According to PBEsol, the VNi₂Be (112̄0) surface in P6₃/mmc (without spin polarization) has a surface formation energy of 2.7 J m⁻². At the r2SCAN level, the ordered Mg₀.₅Cd₀.₅As₂ (012) surface in F222 (remark: perhaps lowered by a distortion) shows a surface formation energy of 0.6 J m⁻². At the r2SCAN+rVV10 level, the TlScO₂ (0001) surface in R3̄m shows a surface formation energy of 0.1 J m⁻². At the r2SCAN level, the (10-1) surface of SnIrBr5 in P21 shows a surface formation energy of 0.0 J m⁻². According to r2SCAN, the (110) surface of Si33C31 in P-43m has a surface formation energy of 2.9 J m⁻². At the r2SCAN+U level, the (01-15) surface of BeNiAl4O8 in R-3m (remark: may be polar) shows a surface formation energy of 2.2 J m⁻². At the r2SCAN level, the ordered Zr₀.₅Ti₀.₅Co₂ (100) surface in F4̄3m shows a surface formation energy of 2.5 J m⁻². According to r2SCAN, the Co₁₆OsPt₁₅ (100) surface in P4/mmm has a surface formation energy of 2.1 J m⁻². At the r2SCAN level, the B2 PdBe (211) surface shows a surface formation energy of 1.9 J m⁻². According to r2SCAN+rVV10, the (001) surface of CsHf2Ge2S2 in I4/mmm has a surface formation energy of 0.2 J m⁻². At the r2SCAN level, the ordered Hf₂IrPdSnSb₀.₅As₀.₅ (0001) surface in R3m shows a surface formation energy of 1.8 J m⁻². According to r2SCAN, the CsCuTe (101̄1) surface in R3̄ has a surface formation energy of 0.2 J m⁻².